Computed values

1. BSi2As (space group I-42d), -0.75% biaxial strain in the (001) plane: PBEsol energy relative to the unstrained structure 1.264 meV/atom, mean in-plane stress σ∥ (positive = tensile) -1.641 GPa